DFT results

r2SCAN run on amorphous In-Ga-Zn-O (In:Ga:Zn = 2:1:1), O atom (bonded to 1 In, 1 Ga and 2 Zn; 2.67 Å from the defect) at an O vacancy (charge +2; the missing O was bonded to 2 In and 1 Ga; nearest metals In at 2.2 Å, Ga at 2.7 Å, Zn at 2.7 Å, In at 2.7 Å and Zn at 3.0 Å) (remark: not checked against measurements; a learned potential made the glass; without the cell's charged background, about 0.2 eV higher per unit of positive charge; with the core hole its sign may differ) finished: initial-state O 1s core-level shift (CLS) from the mean O binding energy in the defect-free film = 1.03 eV, O 1s binding energy shift in the initial-state approximation, relative to the same atom without the defect = 0.47 eV
r2SCAN run on a-GaZnO (Ga:Zn = 1:5), O atom (bonded to 4 Zn; 3.17 Å from the defect) at interstitial H (charge -1; as a hydroxyl; nearest metals Zn at 2.4 Å, Zn at 2.4 Å, Zn at 2.6 Å, Zn at 2.6 Å and Zn at 3.3 Å) (remark: not checked against measurements; a learned potential made the glass; it may ionize in a larger cell; metals trap two of the electrons, and in HSE06 such forms are almost never as stable as charge +1; includes a lasting rearrangement of the glass; without the cell's charged background, about 0.2 eV higher per unit of positive charge; with the core hole its sign may differ) finished: initial-state O 1s core-level shift (CLS) from the mean O binding energy in the defect-free film = -0.03 eV, O 1s binding energy shift in the initial-state approximation, relative to the same atom without the defect = -0.12 eV
r2SCAN run on amorphous InGaZnO4 of low density (4.75 g/cm³), O atom (bonded to 1 In, 1 Ga and 1 Zn; 2.79 Å from the defect) at an O vacancy (charge +2; the missing O was bonded to 1 In, 1 Ga and 1 Zn; nearest metals In at 2.3 Å, Zn at 2.4 Å, Ga at 2.7 Å, Zn at 2.9 Å and Zn at 3.5 Å) (remark: not checked against measurements; a learned potential made the glass; includes a lasting rearrangement of the glass; without the cell's charged background, about 0.2 eV higher per unit of positive charge; with the core hole its sign may differ) finished: initial-state O 1s core-level shift (CLS) from the mean O binding energy in the defect-free film = 0.34 eV, O 1s binding energy shift in the initial-state approximation, relative to the same atom without the defect = 0.38 eV
r2SCAN run on a-InZnO (In:Zn = 1:1), O atom (bonded to 3 In and 1 Zn; to 1 In and 3 Zn without the defect; 1.48 Å from the defect) at interstitial H (charge -1; as a hydroxyl; nearest metals Zn at 2.0 Å, In at 2.4 Å, In at 2.7 Å, In at 2.7 Å and In at 3.0 Å) (remark: not checked against measurements; a learned potential made the glass; metals trap two of the electrons, and in HSE06 such forms are almost never as stable as charge +1; without the cell's charged background, about 0.2 eV higher per unit of positive charge; with the core hole its sign may differ) finished: initial-state O 1s core-level shift (CLS) from the mean O binding energy in the defect-free film = -0.58 eV, O 1s binding energy shift in the initial-state approximation, relative to the same atom without the defect = -1.00 eV
r2SCAN run on amorphous In-Ga-Zn-O (In:Ga:Zn = 2:1:3), O atom (bonded to 3 In and 1 Ga; 3.51 Å from the defect) at an O vacancy (charge +2; the missing O was bonded to 1 In and 2 Zn; nearest metals Zn at 2.2 Å, Zn at 2.3 Å, In at 2.4 Å, Zn at 3.1 Å and In at 3.1 Å) (remark: not checked against measurements; a learned potential made the glass; without the cell's charged background, about 0.2 eV higher per unit of positive charge; with the core hole its sign may differ) finished: initial-state O 1s core-level shift (CLS) from the mean O binding energy in the defect-free film = 0.76 eV, O 1s binding energy shift in the initial-state approximation, relative to the same atom without the defect = 0.28 eV
r2SCAN run on amorphous In-Ga-Zn-O (In:Ga:Zn = 1:3:2), O atom (bonded to 1 In and 3 Zn; 3.10 Å from the defect) at an O vacancy holding one H (charge +1; as H on metal; the missing O was bonded to 2 Ga and 1 Zn; nearest metals Ga at 1.9 Å, Zn at 1.9 Å, Ga at 2.4 Å, Ga at 3.7 Å and Zn at 3.9 Å) (remark: not checked against measurements; a learned potential made the glass; without the cell's charged background, about 0.2 eV higher per unit of positive charge; with the core hole its sign may differ) finished: initial-state O 1s core-level shift (CLS) from the mean O binding energy in the defect-free film = 0.08 eV, O 1s binding energy shift in the initial-state approximation, relative to the same atom without the defect = 0.17 eV
r2SCAN run on amorphous In-Ga-Zn-O (In:Ga:Zn = 3:1:2), O atom (bonded to 1 In, 1 Ga and 2 Zn; 3.41 Å from the defect) at an O vacancy holding two H (charge 0; as two H on metals; the missing O was bonded to 2 In and 1 Ga; nearest metals Ga at 1.8 Å, In at 2.1 Å, In at 2.4 Å, Ga at 3.4 Å and Zn at 3.5 Å) (remark: not checked against measurements; a learned potential made the glass; with the core hole its sign may differ) finished: initial-state O 1s core-level shift (CLS) from the mean O binding energy in the defect-free film = 0.14 eV, O 1s binding energy shift in the initial-state approximation, relative to the same atom without the defect = -0.13 eV
r2SCAN run on a-InGaO (In:Ga = 3:1), O atom (bonded to 4 In; 3.68 Å from the defect) at an O vacancy (charge 0; the missing O was bonded to 3 In; nearest metals In at 1.8 Å, In at 2.2 Å, In at 2.3 Å, In at 2.8 Å and Ga at 3.8 Å) (remark: not checked against measurements; a learned potential made the glass; with the core hole its sign may differ) finished: initial-state O 1s core-level shift (CLS) from the mean O binding energy in the defect-free film = 0.27 eV, O 1s binding energy shift in the initial-state approximation, relative to the same atom without the defect = 0.08 eV
r2SCAN run on a-InZnO (In:Zn = 1:5), O atom (bonded to 1 In and 3 Zn; 2.88 Å from the defect) at interstitial H (charge +1; as a hydroxyl; nearest metals Zn at 2.5 Å, Zn at 2.5 Å, Zn at 2.5 Å, Zn at 2.6 Å and Zn at 2.7 Å) (remark: not checked against measurements; a learned potential made the glass; without the cell's charged background, about 0.2 eV higher per unit of positive charge; with the core hole its sign may differ) finished: initial-state O 1s core-level shift (CLS) from the mean O binding energy in the defect-free film = -0.29 eV, O 1s binding energy shift in the initial-state approximation, relative to the same atom without the defect = 0.27 eV
r2SCAN run on a-GaZnO (Ga:Zn = 1:1), O atom (neighbours Ga at 1.81 Å (which has 4 O), Zn at 1.86 Å (3 O), Zn at 1.96 Å (4 O); 2.75 Å from the defect) at an O vacancy holding one H (charge +1; as H on metal; the missing O was bonded to 2 Ga and 2 Zn; nearest metals Ga at 1.8 Å, Zn at 2.0 Å, Ga at 2.5 Å, Zn at 2.7 Å and Zn at 2.9 Å) (remark: not checked against measurements; a learned potential made the glass; without the cell's charged background, about 0.2 eV higher per unit of positive charge; with the core hole its sign may differ) finished: initial-state O 1s core-level shift (CLS) from the mean O binding energy in the defect-free film = 0.10 eV, O 1s binding energy shift in the initial-state approximation, relative to the same atom without the defect = 0.24 eV
r2SCAN run on amorphous In-Ga-Zn-O (In:Ga:Zn = 4:2:3), O atom (bonded to 2 In and 1 Ga; 2.85 Å from the defect) at an O vacancy holding one H (charge +1; as H on metal; the missing O was bonded to 1 In, 1 Ga and 1 Zn; nearest metals Ga at 2.0 Å, Zn at 2.0 Å, In at 2.2 Å, In at 3.2 Å and In at 3.3 Å) (remark: not checked against measurements; a learned potential made the glass; includes a lasting rearrangement of the glass; without the cell's charged background, about 0.2 eV higher per unit of positive charge; with the core hole its sign may differ) finished: initial-state O 1s core-level shift (CLS) from the mean O binding energy in the defect-free film = 0.02 eV, O 1s binding energy shift in the initial-state approximation, relative to the same atom without the defect = -0.05 eV
r2SCAN run on a-Ga₂O₃, O atom (bonded to 3 Ga; 2.67 Å from the defect) at an O vacancy holding one H (charge -1; as H on metal; the missing O was bonded to 4 Ga; nearest metals Ga at 1.2 Å, Ga at 1.5 Å, Ga at 3.2 Å, Ga at 3.4 Å and Ga at 3.4 Å) (remark: not checked against measurements; a learned potential made the glass; metals trap two of the electrons, and in HSE06 such forms are almost never as stable as charge +1; without the cell's charged background, about 0.2 eV higher per unit of positive charge; with the core hole its sign may differ) finished: initial-state O 1s core-level shift (CLS) from the mean O binding energy in the defect-free film = 0.74 eV, O 1s binding energy shift in the initial-state approximation, relative to the same atom without the defect = 0.22 eV